FeGeO3 clinopyroxene [C2/c], (001) surface, 10.0 Å film | HSE12 | net magnetization 0.8 μ_B/atom
La2PoTe [P4/mmm] | TM | cell volume per atom 34 Å³/atom
Ca2PbI6 [P-31m], sheet, 2 layers | vdW-DF3-opt1 | directionally averaged hole effective mass (harmonic mean) 2.602 m_0
Zn5MnZr5Hf [No. 44] | HSE06 | DOS within ~0.4 eV of E_F 0.394 states/eV per atom
Al2Sc6CO [No. 225], Ga_Al, 1 of 8 replaced | LDA | DOS within ~0.4 eV of E_F 0.461 states/eV per atom
RhCr5 [No. 123], Mn_Cr (13-fold site), 1 of 20 replaced | PBEsol (remark: doubtful) | DOS within ~0.4 eV of E_F 1.042 states/eV per atom | spin polarization ratio near the Fermi energy 14.93 % | net magnetic moment of the simulation cell (spin only) 8.29 μB | highest spin magnetic moment among all atomic sites 2.264 μB
Nb4Ta3N7 [No. 156], Bi_Ta (site 3 of 3), 16.7% Bi substitution | r²SCAN | calculated E_LUMO − E_HOMO 0.000 eV
Pb6Se2SBr6 [C2/m] | r²SCAN+rVV10 | formation energy per atom -1.0 eV per atom
AlCuTi [No. 107], Au_Cu, 1 of 9 replaced | r²SCAN | substitution energy -0.4 eV
Ag6Rh2Sc7Mg [No. 107] | r²SCAN | cell volume per atom 19 Å³/atom
Na2PtC6N6 [P-31m] | PBEsol | cell volume per atom 17 Å³/atom
InAgSe2O8 [No. 12] | r²SCAN | formation energy per atom -0.9 eV per atom
Rh3In [I4/mmm] | LAK | DOS within ~0.4 eV of E_F 1.030 states/eV per atom
antiperovskite NiFe3N | PBEsol | elastic stiffness constant C44 61.49 GPa | highest spin magnetic moment among all atomic sites 2.228 μB | Poisson's ratio from the Hill-averaged bulk and shear moduli 0.290 | v_L (polycrystal) 5.696 km s⁻¹ | S-wave velocity of the polycrystalline material 3.100 km s⁻¹ | Debye temperature from elastic constants 474.0 K
calcium carbonate [No. 2], (001) facet, d_slab = 6.2 Å | PBEsol | E_vac − E_CBM 1.4 eV
AuInSb [F-43m], (110) surface, 7.1 Å film | r²SCAN | mean nearest-neighbour distance 2.834 angstrom | film thickness t from the outermost nuclear positions 4.965 angstrom | smallest interatomic separation 2.740 angstrom